Formula; Space group; System; Functional; Result
TlNbO(P2O7); P21/c, #14; -; r2SCAN; effective mass of electrons along the crystallographic a axis 1.8 m₀
La2Si4CN6; Pnma, #62; -; r2SCAN; crystal density 5.00 g/cm³
MgIn2Te2Se2; C2, #5; -; r2SCAN+rVV10 shifted to the HSE06 gap; "static refractive index n(0) 2.63; electronic dielectric constant 6.90; index of refraction n for 589 nm light 3.02; birefringence Δn at long wavelengths 0.103; birefringence (λ = 589 nm) 0.193; E_onset (direct absorption, α = 1/μm) 2.09 eV"
Zr3Zn4Sn2; C2/m, #12; -; r2SCAN; "Zr 4d projected DOS at the Fermi level (states/eV per Zr atom) 0.45; Zn 3d projected DOS at the Fermi level (states/eV per Zn atom) 0.007; Sn 5s projected DOS at the Fermi level (states/eV per Sn atom) 0.006; Sn 5p projected DOS at the Fermi level (states/eV per Sn atom) 0.048"
Y3Cu2Au4; C2/m, #12; -; r2SCAN; "average QTAIM atomic volume of Y 15.3 Å3; average QTAIM atomic volume of Cu 16.7 Å3; average QTAIM atomic volume of Au 26.3 Å3"
NiSnOS; P-1, #2; -; r2SCAN; "dE_g/dP -18.7 meV/GPa; calculated slope of E_g versus the natural logarithm of volume 0.56 eV; calculated rate of change of the minimum vertical gap with the natural logarithm of volume -0.67 eV; logarithmic derivative of the magnetic moment with respect to volume 0.25; bulk modulus of elasticity 30.0 GPa"
Na2Hf2ZrS6; C2/m, #12; -; r2SCAN; maximum ρλ over the transport axes 296 ×10⁻¹⁶ Ω m²
MoFe2 Laves phase; P63/mmc, #194; -; r2SCAN; heat of formation 0.1 eV per atom
SrYBr5; P21/m, #11; -; r2SCAN+rVV10; "in-plane electron effective mass 9.2 m₀; density of states effective mass for electrons 8.6 m₀; effective density of states at the conduction band edge at 300 K 6.3e+20 cm^-3; energy difference between the first and second conduction bands 0.01 eV; hole mass 3.2 m₀; in-plane hole effective mass 9.0 m₀"
TiCoB; P-62m; -; r2SCAN; maximum ρλ over the transport axes 136 ×10⁻¹⁶ Ω m²
Au4Zn2Ga; Cmcm; -; r2SCAN; "Ga 4p orbital occupancy per atom 2.5; Ga 4p-band center vs. E_F (occupied states) -4.06 eV"
NaMnRhSe3; Cmcm, #63; -; HSE06; calculated band gap E_g 0.5 eV
SrCa2AsCl3; P4/mmm, #123; -; HSE06; calculated band gap E_g 2.4 eV
CaThH4; P4/mmm, #123; -; r2SCAN; "absolute value of the nuclear quadrupole coupling constant of thorium 1374 MHz; highest nuclear quadrupole resonance frequency of thorium 412 MHz; main component V_zz of the EFG tensor at H 0.20 ×10²¹ V/m²; quadrupole asymmetry parameter for hydrogen 0.87; absolute value of the nuclear quadrupole coupling constant of hydrogen 0.014 MHz; highest nuclear quadrupole resonance frequency of hydrogen 0.013 MHz"
CmPd3; Pm-3m, #221; -; r2SCAN; "reflectivity at 450 nm 51 %; reflectivity at 550 nm 42 %; reflectivity at 633 nm 36 %; reflectivity at 650 nm 36 %"
CoTi2S4; C2/m; -; r2SCAN; maximum integrated spin magnetization within an atomic sphere 1.76 μ_B
NiGe14Si17; Pm; -; r2SCAN; "plasma frequency 1.33 eV; square root of the mean-square Fermi velocity 4.64 ×10⁵ m/s; resistivity–mean free path product (ρλ) 150 ×10⁻¹⁶ Ω m²; ħω_p,min 0.10 eV; maximum plasma energy ħω_p 2.15 eV; ρ × λ (best axis) 57.8 ×10⁻¹⁶ Ω m²"
C9H16N2O7S; P21; -; r2SCAN+rVV10; "effective mass of electrons along the crystallographic a axis 4.3 m₀; electron effective mass along the b axis 12 m₀"
Ti2MnIr2AgGa2; P-4m2, #115; 193Ir Mössbauer effect; r2SCAN; site-averaged isomer shift δ_IS (rel. to Ir metal) 0.68 mm/s
NaTlZnCl4; P21/m, #11; -; r2SCAN shifted to the HSE06 gap + SOC; "E_onset (direct absorption, α = 1/μm) 5.13 eV; calculated blueshift of the absorption onset from the bandgap 0.24 eV; E_onset (direct absorption, α = 10/μm) 5.22 eV; direct absorption coefficient at 589 nm 0.00 per μm; ideal solar cell efficiency for a 0.5 μm thick absorber with direct absorption only 0.0 %"
TaPt6Cu; P4/mmm, #123; -; r2SCAN; "absolute value of the nuclear quadrupole coupling constant of copper 9.59 MHz; highest nuclear quadrupole resonance frequency of copper 4.80 MHz"
YNi4Rh; Cmmm; -; r2SCAN; "Y local moment -0.07 μ_B; Rh local moment 0.34 μ_B"
Ti2Pt2In; P4/mbm, #127; -; r2SCAN; "volume-specific absorption cross-section σ_abs/V of a small sphere in H₂O (400–700 nm) 14 μm²/μm³; volume-specific absorption cross-section σ_abs/V of a small sphere in H₂O (700–1350 nm) 4.0 μm²/μm³"
Ba4YPu3O12; P-1, #2; -; r2SCAN+U; "main component V_zz of the EFG tensor at Y 4.44 ×10²¹ V/m²; quadrupole asymmetry parameter for yttrium 0.10"